DFT results

trigonal Bi2 Mg2 Sr1 in P-3m1, no. 164 by r2SCAN+rVV10 → formation energy per atom -0.75 eV/atom
orthorhombic Cl4 Zr1 in Fdd2, no. 43 by r2SCAN+D4 → static dielectric constant 9.6
orthorhombic Ag2 Ge1 O3 in P212121, no. 19 by r²SCAN → calculated bandgap energy 0.43 eV [experiment: Ag2 Ge1 O3 (phase not stated): band gap = 1.8 eV]
monoclinic N1 O6 Ta3 in Cc, no. 9 by r²SCAN → calculated bandgap energy 2.32 eV
ZnC2O4 in P21/c by r2SCAN+D4 → calculated direct band gap 3.73 eV
tetragonal As2 Ni2 Sr1 in I4/mmm, no. 139 by r²SCAN → flat-surface absorptance averaged over the solar spectrum 43 %, negative of the ratio of the real to the imaginary part of the permittivity at 633 nm 0.20, R at 633 nm 54 %, visible light transmission (VLT) at 10 nm film thickness 48 %, polarised reflectance contrast ΔR at 633 nm 32 points, ratio of the two largest principal plasma energies (smaller/larger) 1
wurtzite BeO in P63mc by r2SCAN, Reuss's bound at 300 K → BR (300 K, r2SCAN) 215 GPa [experiment: bulk modulus = 224 GPa (room temperature or extrapolated to static limit)]
Li2Co3O6 in C2/m by r2SCAN+U → formation energy per atom -1.48 eV/atom
Th4C3N in Pm-3m by r²SCAN → net spin moment 0.00 μB per atom
cubic Cu3 Se4 Ti1 in P-43m, no. 215 by PBEsol with the coupling to phonons → γ 29.43 mJ/(mol K²)
rhombohedral Al1 Mg3 N3 in R3m, no. 160, compare: mixture by RPBE against the same mixture → RPBE formation energy with respect to the mixture of competing phases 67 meV atom⁻¹
CuCoO2 delafossite, temperature: 300 by Boltzmann equation in PET-MAD, on a structure that the potential relaxed and DFT didn't → fractional contribution of the wave-like channel to κph at T = 300 K from the BTE using a machine-learning potential (MLP) 0.0 %, MLIP-BTE ratio of four-phonon to total scattering for heat-conducting modes at T = 300 K 11 %, mean free path above which phonons carry half of the heat at 300 K (Boltzmann transport, machine-learned potential) 125.8 nm
TlTe2 in P-3m1 by r2SCAN+rVV10 → atomic volume 31.2 Å3/atom
monoclinic S2 Se1 Ta1 in P21/m, no. 11 by vdW-DF3-opt2 → atomic volume 19.0 Å3/atom
Nd3AgSiSe7 in P63 by r2SCAN+rVV10 → formation energy per atom -1.58 eV/atom
NbI3Cl2 in Imm2 by r2SCAN+rVV10 → formation energy per atom -0.89 eV/atom
orthorhombic Br1 Cl8 Cs3 Ge3 in Pmn21, no. 31 by r2SCAN+rVV10 → formation energy per atom -1.56 eV/atom
hexagonal Cs1 La1 O2 in P63/mmc, no. 194 by GGA-PBEsol → high-frequency dielectric constant 4.24, min ω_opt(Γ) 33 cm⁻¹, highest Γ-point phonon frequency including LO–TO splitting 443 cm⁻¹
monoclinic H1 Sb1 Sr1 in P21/m, no. 11 by r²SCAN → atomic volume 26.0 Å3/atom
EuS2 in P21/c by r²SCAN → largest site-resolved magnetic moment 6.44 Bohr magnetons, saturation magnetization 1.10 T, modulus of the electron spin polarization P(EF) 85 %, FM stabilisation energy against the most favourable competing order 12 meV per magnetic atom
tetragonal K1 N2 Na2 Ni2 in P4/mbm, no. 127 by r2SCAN+rVV10 → net spin moment 0.00 μB per atom
C2ON2 in Cm by r2SCAN+rVV10 → atomic volume 11.1 Å3/atom
trigonal La2 S3 in P-3m1, no. 164, temperature: 300 by Boltzmann equation in PET-MAD, on a structure that the potential relaxed and DFT didn't → MLIP-BTE ⟨κ_lat⟩ at 300 K 1.38 W/m·K, MLIP-BTE lattice thermal conductivity κL in the best-conducting direction at 300 K 1.40 W/m·K, lowest directional lattice thermal conductivity at 300 K from the Boltzmann transport equation with a machine-learning interatomic potential 1.34 W/m·K, anisotropy factor κ_lat(max)/κ_lat(min) at T = 300 K from the BTE with MLIP force constants 1.05, isotopically pure mean κL at 300 K (MLIP, BTE) 1.39 W/m·K, mean frequency-normalised phonon linewidth at 300 K from MLIP-based Boltzmann transport 5.8 % [experiment: La2 S3 (phase not stated): thermal conductivity = 2.3 W/(m K) (293 K)]
Sr2ScSbO6 in Fm-3m by r²SCAN → high-frequency dielectric constant 3.86
MnGeO3 ilmenite by r2SCAN+U → net spin moment 0.00 μB per atom
cubic Ca4 H12 Rh3 in Im-3m, no. 229 by r²SCAN → ħω_p (r²SCAN) 4.77 eV, ρ(300 K) for 8 nm × 8 nm wire from r2SCAN 9.4 μΩ cm, phonon-limited resistivity at 77 K from the Ziman formula (r2SCAN) 0.28 μΩ cm, phonon-limited (1/ρ)(dρ/dT) at T = 300 K 0.676 % per K, Drude momentum relaxation time at T = 300 K calculated with r²SCAN 57.1 fs, maximum-to-minimum directional resistivity ratio from the r²SCAN functional 1
tetragonal Lu1 Mo4 Na5 O16 in I41/a, no. 88 by r²SCAN → calculated bandgap energy 4.20 eV
tetragonal Li2 Mg1 Sb2 Zn1 in I-42d, no. 122 by optB86b-vdW → formation energy per atom -0.46 eV/atom
Li2FeInO4 in Pm by r²SCAN → atomic volume 11.8 Å3/atom
Th2BiSb in P4/mmm by phonons alone in r2SCAN, at 300 K → electronic mean free path ℓ at T = 300 K calculated with r²SCAN 5.5 nm
monoclinic Lu1 S6 Zr3 in C2/m, no. 12, wavelength: 633, thickness: 200 by GGA-PBEsol → CIELAB b* -4, C* 4, flat-surface absorptance averaged over the solar spectrum 58 %, visible light transmission (VLT) at 200 nm film thickness 0.0 %, hyperbolic window width ΔE 0.38 eV, polarised reflectance contrast ΔR at 633 nm 9 points
NiGeS in Cc by r²SCAN → density ρ 5.57 g/cm³, decomposition energy (negative if stable) 103 meV atom⁻¹, cohesion energy 4.14 eV/atom